DFT results

Task: estimate the HSE06 hybrid DFT result for γ'-MoC [P6<sub>3</sub>/mmc, hexagonal] (at 8 GPa).
Answer: volume 10.0 Å³ per atom

Task: estimate the PET-MAD-S 1.6+D3(BJ) (machine-learned potential) result for monoclinic ThSrBr<sub>6</sub> [C2/m, monoclinic] (at the lattice parameters of CaThBr<sub>6</sub>) (remark: without LO-TO splitting).
Answer: top zone-centre optical mode 204 cm-1

Task: estimate the vdW-DF3-opt1 result for ZrSiNbN3 [P3m1].
Answer: volume 10.1 Å³ per atom

Q: What does HSE06 hybrid DFT give for triclinic ordered MnAs<sub>2.5</sub>P<sub>1.5</sub> [P1, triclinic]?
A: The hole eff. mass (directional harmonic avg.) is 1.518 m_0 and the alloy formation enthalpy from the P-1 parent compounds MnP<sub>4</sub> and MnAs<sub>4</sub> is 51.78 meV atom⁻¹.